Calculated properties

Formula & Space group & Case & Method & Result \\
\hline
ScTiNO$_2$ & I2$_1$2$_1$2$_1$, orthorhombic & - & r2SCAN+rVV10 & cell volume per atom 10.7 Å³/atom \\
SrAuAs & P-6m2, hexagonal & fixed SrAuP cell & GGA-PBEsol & min. optical phonon freq. at Γ (imag. as negative) 36.57 cm^-1 \\
HgP2 & Pna21 & - & DFT-LDA & formation energy per atom -0.01 eV per atom \\
KInO2 & P63/mmc & -1% biaxial strain in the (11-20) plane & r2SCAN meta-GGA & min. optical phonon freq. at Γ (imag. as negative) 56.62 cm^-1; average high-frequency dielectric constant 3.602; static refractive index n(0) averaged over directions 1.898 \\